{"compound": "monoclinic CuGe2As3", "space_group": "Cc", "method": "r2SCAN", "average distance from the Ge site to its 4 nearest neighbors [angstrom]": 2.466}
{"compound": "wurtzite indium antimonide", "system": "+5.4% shear strain between [1-100] and [0001]", "method": "HSE06", "remark": "doubtful: the gap is so narrow that the bands may be crossed or inverted", "calculated energy gap [eV]": 0.13, "experiment": "unstrained InSb (sphalerite, F-43m): band gap = 0.18 eV (at Γ)"}
{"compound": "hexagonal CuBaP", "space_group": "P-6m2", "method": "PET-OMAD-S (machine-learned potential)", "lowest zone-centre optic mode frequency (negative when imaginary) [1/cm]": 108.5}
{"compound": "cubic Ni2Mn", "space_group": "Fd-3m", "method": "r2SCAN", "remark": "not the ground state", "lowest zone-centre optic mode frequency (negative when imaginary) [1/cm]": 94.98}
{"compound": "tetragonal Al5Cu4Ru", "space_group": "P4/m", "method": "LDA", "density of states within about 0.2 eV of the Fermi energy [states/eV per atom]": 0.210}
{"compound": "rhombohedral silver gallium telluride", "space_group": "R-3m", "system": "on the lattice of InGaTe2", "method": "r2SCAN", "mean nearest-neighbour distance [angstrom]": 3.005, "average distance from the Ag site to its 6 nearest neighbors [angstrom]": 3.075}
{"compound": "orthorhombic ZnNiCoFeN", "space_group": "Pmmm", "method": "r2SCAN", "density of states within about 0.4 eV of the Fermi energy [states/eV per atom]": 0.527, "spin polarisation near the Fermi level [%]": -66.33, "maximum phonon frequency at Γ (simulation cell) [1/cm]": 689.6, "largest local magnetic moment (spin contribution) [μB]": 2.486}
{"compound": "trigonal SiWCN", "space_group": "P3m1", "method": "PET-OMat-S (machine-learned potential)", "remark": "without LO-TO splitting", "highest optical phonon frequency at Γ [1/cm]": 897}